4H-SiC (P63mc), S on C's site next to vanadium (V, which isn't a vacancy) on Si's site, 4H polytype, charge +1, spin 1, on the quasi-cubic site of C and the quasi-cubic site of Si, about C3v symmetry, nucleus: C with 4 Si at 1.87 to 1.89 Å, 4.05 Å from the atom with the most spin, mean of 6 alike; r2SCAN on HSE06 geometries (remark: in a test radical the isotropic part was over 25% off the all-electron value); ¹³C Fermi contact term a 3.75 MHz; anisotropic ¹³C HFC A_aniso (A∥ = A_iso + 2A_aniso) 0.51 MHz
C (Fd-3m), B on C's site next to Sn on C's site, charge 0, spin 1/2, about C3v symmetry, nucleus: C with 4 C at 1.52 to 1.55 Å, 2.21 Å from the atom with the most spin, mean of 3 alike; HSE06; ¹³C Fermi contact term a 36.9 MHz; anisotropic ¹³C HFC A_aniso (A∥ = A_iso + 2A_aniso) 5.34 MHz; net spin within the atom's Voronoi cell 0.043 electrons; PAW-sphere s spin population of the atom 0.006 electrons; l = 1 component of the spin population in the atom's PAW sphere 0.024 electrons